## Ag₂NiVS₄ (space group P4̄2m)
r²SCAN shifted to the HSE06 gap results
refractive index at long wavelengths: 2.64
electronic permittivity: 6.97
refractive index at 589 nm: 3.22
birefringence at long wavelengths: 0.509
birefringence at 589 nm: 1.022
onset of direct absorption at 1 per μm: 1.66 eV

## BaCrOsO₆ (space group P312)
DFT (r2SCAN) results
electron mass (in the ab plane): 0.64 m_e

## Zr5Sn3N (space group P63/mcm)
DFT (r2SCAN) results
unscreened plasma energy of free electrons: 2.51 eV
least unscreened plasma energy over polarisations: 2.15 eV
lowest plasmon: 16.73 eV
sunlight absorbed by an opaque piece: 50 %
daylight through a 10 nm film: 25 %
width of hyperbolic range: 0.00 eV

## KNaCdSnS₄ (space group I4̄)
r²SCAN+rVV10 shifted to the HSE06 gap results
refractive index at 589 nm (across c): 2.28
refractive index at 589 nm (along c): 2.16

## GaH₂(BH₄) (space group C2/c)
hybrid DFT (HSE06) results
calculated least direct gap: 6.35 eV
calculated band gap with spin-orbit coupling: 6.15 eV

## KBiSnS3 (space group P21/m)
r²SCAN + spin-orbit coupling results
valence spin splitting: 0.00 meV
valence spin splitting coefficient α: 0.00 eV Å
conduction spin splitting: 0.00 meV
conduction spin splitting coefficient α: 0.00 eV Å

## C₃₀H₁₈F₄ (space group P1̄)
r²SCAN+rVV10 results
mean Bader basin volume (C): 10.2 Å³
mean Bader basin volume (H): 6.4 Å³
mean Bader basin volume (F): 15.9 Å³

## Tl2NbOF5 (space group I4mm)
r²SCAN+rVV10 results
energy of formation: -2.70 eV/atom

## Cu₄Au₃Ga₂ (space group C2/m)
DFT (r2SCAN) results
field gradient Vzz (Ga): 2.06 ×10²¹ V/m²
field gradient's asymmetry (Ga): 0.48
quadrupole coupling size (Ga): 8.53 MHz
highest NQR line (Ga): 4.42 MHz

## ordered ScSe₀.₇₅S₀.₂₅ (space group Cmmm)
DFT (r2SCAN) results
mean Bader basin volume (Sc): 11.3 Å³
mean Bader basin volume (Se): 29.1 Å³
mean Bader basin volume (S): 25.3 Å³

## Ir₃ZnIn₂ (space group P4/mmm)
DFT (r2SCAN) results
energy of formation: -0.17 eV/atom

## Rb2AgBiF6 (space group P21/c)
DFT (r2SCAN) results
nearest neighbours (Bi–F): 2.26 Å
nearest neighbours (Ag–F): 2.42 Å
nearest neighbours (Rb–F): 2.82 Å

## SrInPuBr₆ (space group P3̄1c)
r²SCAN+rVV10 results
electron density of states mass: 14 m_e
effective density of conduction states at 300 K: 1.4e+21 per cm³
distance to the next conduction band of its spin: 0.00 eV
distance to the conduction bottom of the other spin: 1.65 eV
hole density of states mass: 19 m_e
effective density of valence states at 300 K: 2.1e+21 per cm³

## Na₃Sc₂InS₆ (space group C2/m)
DFT (r2SCAN) results
electron mass (along b): 0.55 m_e
electron mass (at 2° from a): 0.56 m_e
electron mass (at 2° from the normal to the ab plane): 7.3 m_e

## Na₆AgCl₈ (space group Fm3̄m)
DFT (r2SCAN) results
net moment: 0.07 μB/atom

## CaWO₄·2H₂O (space group C2/c)
r²SCAN+rVV10 shifted to the HSE06 gap results
onset of direct absorption at 1 per μm: 6.83 eV
calculated onset above band gap: 0.08 eV
onset of direct absorption at 10 per μm: 6.98 eV
direct absorption at 589 nm: 0.00 per μm
efficiency of an ideal solar cell 0.5 μm thick by direct absorption: 0.0 %

## Rb₅EuMo₄O₁₆ (space group P2/m)
DFT (r2SCAN) results
nearest neighbours (Mo–O): 1.73 Å
nearest neighbours (Eu–O): 2.31 Å
nearest neighbours (Rb–O): 2.72 Å

## Co2Rh9Pt (space group P4/mmm)
DFT (r2SCAN) results
nearest neighbours (Co–Rh): 2.63 Å
nearest neighbours (Rh–Rh): 2.64 Å
nearest neighbours (Rh–Pt): 2.68 Å

## SrCu₂Zn₉ (space group I4₁/amd)
DFT (r2SCAN) results
quadrupole coupling size (Cu): 12.4 MHz
highest NQR line (Cu): 6.38 MHz

## C₁₂H₁₂N₂O₄ (space group P1̄)
r²SCAN+rVV10 shifted to the HSE06 gap results
refractive index at long wavelengths: 1.74
electronic permittivity: 3.04
refractive index at 589 nm: 1.78
birefringence at long wavelengths: 0.334
birefringence at 589 nm: 0.377
Abbe number: 24

## Pd5AgAs (space group P4/mmm)
DFT (r2SCAN) results
field gradient Vzz (Ag): 2.61 ×10²¹ V/m²
field gradient's asymmetry (Ag): 0.00
field gradient Vzz (As): 1.57 ×10²¹ V/m²
field gradient's asymmetry (As): 0.00
quadrupole coupling size (As): 11.8 MHz
highest NQR line (As): 5.91 MHz

## SrCaCuO₂Br₂ (space group I4mm)
r²SCAN+U+rVV10 results
nearest neighbours (Cu–O): 1.96 Å
nearest neighbours (Ca–O): 2.46 Å
nearest neighbours (Sr–O): 2.60 Å
nearest neighbours (Cu–Br): 2.88 Å
nearest neighbours (Sr–Br): 3.10 Å

## C6H24F2N12O10P2 (space group P1)
r²SCAN+rVV10 results
electrons per atom (filled shells, C 2p): 1.8
band centre from the valence band top (filled shells, C 2p): -6.09 eV
electrons per atom (filled shells, H 1s): 0.5
band centre from the valence band top (filled shells, H 1s): -7.34 eV
electrons per atom (filled shells, P 3p): 1.1
band centre from the valence band top (filled shells, P 3p): -4.91 eV

## KCdFeCl₅ (space group C2/c)
hybrid DFT (HSE06) results
sizes of the largest moments within atomic spheres (Fe): 3.51 μB